Computed values

At the RPBE level, N diffusion along the coincidence interface of Ru(0001) with N-terminated wurtzite AlN(000-1) (4:3 heterointerface supercell, azimuthal angle 30°, misfit strain of 0.5% and 0.5% accommodated in AlN) (remark: the same calculation in r2SCAN missed its lab check; an idealized interface) shows an Em of interstitial N along [21̄1̄0] of 1.08 eV and an Em of interstitial N along [011̄0] of 1.08 eV.

At the harmonic transition-state theory on optB88-vdW//rev-vdW-DF2 level, the reaction Hf(N(CH3)2)4(NH)* + H* → Hf(N(CH3)2)3(NH)* + HN(CH3)2* on Hf/N-terminated HfN(100) (remark: the same calculation in rev-vdW-DF2 missed its lab check on barriers; a much lower path may exist) shows a log₁₀(k1/s⁻¹), forward step, per site with θ = 1 for each adsorbed reactant, T = 200 °C of -9.7, a log₁₀(k1/s⁻¹), forward step, per site with θ = 1 for each adsorbed reactant, T = 300 °C of -5.7, a log₁₀(k1/s⁻¹), forward step, per site with θ = 1 for each adsorbed reactant, T = 400 °C of -3.0 and a base-10 logarithm of the per-site reverse rate constant in s⁻¹ at 300 °C and unit coverages of -3.0.